Computed values

Task: estimate the WC result for Ni2MnFe (P-6m2, hexagonal) (2 + 2 superlattice).
Answer: density of electronic states g(E) within roughly 0.4 eV on either side of the Fermi level 1.280 states/eV per atom, DOS spin polarization near EF -11.74 % and maximum site-projected spin moment 2.360 μB

Q: What does MACE-MPA-0+D3(BJ) (machine-learned potential) give for a free-standing 2D crystal of SnSiCS (two layers, parallel, Sn over Sn)?
A: The bilayer binding energy is 0.213 J m⁻².

Task: estimate the PBE+D3(BJ) result for a sheet of MnBi2Te4.
Answer: length of lattice vector a 4.260 Å, average distance from each atom to its closest neighbor 2.968 Å and vertical height h between the lowest and highest atoms 10.85 Å

Task: estimate the DFT-PBEsol result for OsAsP (P2/m) (1 + 1 superlattice).
Answer: average distance d_avg from P to the 4 nearest atoms 2.394 Å and average distance d_avg from As to the 4 nearest atoms 2.425 Å

Q: What does PBE+D3(BJ) give for a free-standing 2D crystal of SnSb2Se2Te2 (two layers, parallel, Te over Te)?
A: The length of lattice vector a is 4.166 Å, the average distance from each atom to its closest neighbor is 2.923 Å, the vertical height h between the lowest and highest atoms is 24.96 Å and the centre-to-centre interlayer spacing is 14.35 Å.

Q: What does DFT (LDA) give for a free-standing 2D crystal of tantalum disulfide (two layers, parallel, S over S)?
A: The work function Φ is 6.26 eV.

Q: What does DFT (LDA) give for NiPtAg2Cu4 (P4/mmm, tetragonal) (2 + 2 superlattice)?
A: The density of electronic states g(E) within roughly 0.4 eV on either side of the Fermi level is 0.406 states/eV per atom.

Task: estimate the r2SCAN+D3(BJ) result for a free-standing 2D crystal of tin diselenide (two layers, parallel, Se over Se).
Answer: calculated minimum vertical band gap 1.380 eV

Task: estimate the rev-vdW-DF2 result for ordered Sn0.5Ge0.5Te0.25S0.25Se0.5 (Pm, monoclinic) (3 + 3 superlattice).
Answer: formation energy -0.32 eV per atom

Task: estimate the DFT (LDA) result for a sheet of PtS2 (two layers, turned 180°, S over S).
Answer: EA 5.00 eV

Task: estimate the DFT-PBEsol result for B1 silver chloride.
Answer: static relative permittivity 12.4
Experiment gives it a static permittivity of 11.14 (290 K).

Task: estimate the DFT-PBE result for ordered Mg0.5Zn0.5S0.25Se0.25Te0.5 (P4mm, tetragonal) (1 + 1 superlattice).
Answer: formation energy -0.64 eV per atom